Computed values

We ran HSE06 on ordered Cs1.5Rb0.5Te0.5S0.5Se2 (Cm) and found that its mean atomic volume is 40 Å³/atom.
When a (100)-oriented surface of MnAg3Se4 (I-42m) (slab thickness = 11.7 Å) is calculated with r2SCAN+rVV10 (remark: doubtful: it includes the strain energy of another functional's geometry), the surface energy γ is 0.3 J m⁻².
When the neutral V(Cu) defect in YPt2Cu (P4/mmm) (32-atom host supercell, chemical potentials taken from the elemental phases) is calculated with MACE-MPA-0 (machine-learned potential), the formation energy E_f is 0.7 eV.
When the Ga(Zn) defect (site 1 of 5) in zeta-FeZn13 (with 3.85% gallium) is calculated with PBEsol, the electronic DOS in a window of about ±0.4 eV centered on the Fermi energy is 0.289 states/eV per atom.